Calculated properties

Formula; Space group; Case; Method; Remark; Result
boron nitride; No. 216; vacancy on the nitrogen sublattice paired with boron-site beryllium, charge -1, spin 1/2, about Cs symmetry, nucleus: N with 3 B at 1.52 to 1.53 Å and 1 Be at 1.70 Å, 4.06 Å from the atom with the most spin; hybrid DFT (HSE06); -; "isotropic ¹⁴N hyperfine coupling a 3.48 MHz; axial ¹⁴N hyperfine coupling b (A∥ = a + 2b) 0.70 MHz; quadrupole coupling eQVzz/h of ¹⁴N -1.86 MHz; field-gradient asymmetry η 0.07; net spin on the atom (in its Voronoi cell) 0.011 electrons; net s spin on the atom (in its PAW sphere) 0.001 electrons"
wurtzite GaN; P63mc; Ca on Ga's site next to Ca on Ga's site, charge -1, spin 1/2, about Cs symmetry, nucleus: N with 4 Ga at 1.93 to 1.96 Å, 2.94 Å from the atom with the most spin, mean of 2 alike; hybrid DFT (HSE06); -; "isotropic ¹⁴N hyperfine coupling a 3.81 MHz; axial ¹⁴N hyperfine coupling b (A∥ = a + 2b) 2.30 MHz; quadrupole coupling eQVzz/h of ¹⁴N 0.27 MHz; field-gradient asymmetry η 0.36; net spin on the atom (in its Voronoi cell) 0.039 electrons; net s spin on the atom (in its PAW sphere) 0.002 electrons"
sinoite (disilicon dinitride oxide); -; oxygen-on-nitrogen antisite defect paired with silicon-site boron, charge -1, spin 1/2, about C1 symmetry, nucleus: N with 1 B at 1.54 Å and 2 Si at 1.69 to 1.71 Å, 1.54 Å from the atom with the most spin; PBEsol on HSE06 geometries; this charge is never the stable one; "isotropic ¹⁴N hyperfine coupling a 51.6 MHz; axial ¹⁴N hyperfine coupling b (A∥ = a + 2b) 2.21 MHz; quadrupole coupling eQVzz/h of ¹⁴N -2.07 MHz; net spin on the atom (in its Voronoi cell) 0.062 electrons"
wurtzite aluminium nitride; -; aluminum-site zirconium paired with aluminum-site germanium, charge +1, spin 1/2, about Cs symmetry, nucleus: N with 1 Ge at 1.89 Å and 3 Al at 1.91 to 1.93 Å, 5.02 Å from the atom with the most spin; hybrid DFT (HSE06); this charge is never the stable one; "isotropic ¹⁴N hyperfine coupling a 4.78 MHz; axial ¹⁴N hyperfine coupling b (A∥ = a + 2b) 0.37 MHz; quadrupole coupling eQVzz/h of ¹⁴N 1.80 MHz; field-gradient asymmetry η 0.00; net spin on the atom (in its Voronoi cell) 0.008 electrons; net s spin on the atom (in its PAW sphere) 0.002 electrons"
hafnium dioxide; No. 29; hafnium-site strontium paired with oxygen-site nitrogen, charge 0, spin 1/2, on the O site with 3 Hf at a mean 2.10 Å, about C1 symmetry, nucleus: N with 1 O at 1.38 Å, 2 Hf at 2.16 to 2.17 Å and 1 Sr at 2.71 Å, part of the defect and with the most spin; PBEsol on HSE06 geometries; the electron may be partly the host's own; "isotropic ¹⁴N hyperfine coupling a 17.6 MHz; axial ¹⁴N hyperfine coupling b (A∥ = a + 2b) 34.7 MHz; quadrupole coupling eQVzz/h of ¹⁴N -6.16 MHz; net spin on the atom (in its Voronoi cell) 0.668 electrons"
cubic yttrium(III) oxide; No. 206; oxygen-site nitrogen paired with yttrium-site germanium, charge +3, spin 1/2, on the Y site with 6 O at a mean 2.28 Å, about C1 symmetry, nucleus: N with 1 O at 1.35 Å, 1 Ge at 1.90 Å and 1 Y at 3.13 Å, part of the defect and with the most spin; r2SCAN on HSE06 geometries; in a test radical the isotropic part was over 25% off the all-electron value; "isotropic ¹⁴N hyperfine coupling a 52.7 MHz; axial ¹⁴N hyperfine coupling b (A∥ = a + 2b) 37.3 MHz"
monoclinic ZrO2; P21/c; Al on Zr's site next to N on O's site, charge +3, spin 1/2, on the O site with 3 Zr at a mean 2.09 Å, about C1 symmetry, nucleus: N with 2 O at 1.30 to 1.35 Å, 1 Al at 1.92 Å and 1 Zr at 2.86 Å, part of the defect and with the most spin; r2SCAN on HSE06 geometries; in a test radical the isotropic part was over 25% off the all-electron value; "isotropic ¹⁴N hyperfine coupling a 50.9 MHz; axial ¹⁴N hyperfine coupling b (A∥ = a + 2b) 33.7 MHz"
wurtzite zinc(II) oxide; -; oxygen-site sulfur paired with oxygen-site nitrogen, charge 0, spin 1/2, about Cs symmetry, nucleus: N with 4 Zn at 1.97 to 1.98 Å, part of the defect and with the most spin; r2SCAN on HSE06 geometries; in a test radical the isotropic part was over 25% off the all-electron value; "isotropic ¹⁴N hyperfine coupling a 42.5 MHz; axial ¹⁴N hyperfine coupling b (A∥ = a + 2b) 29.2 MHz"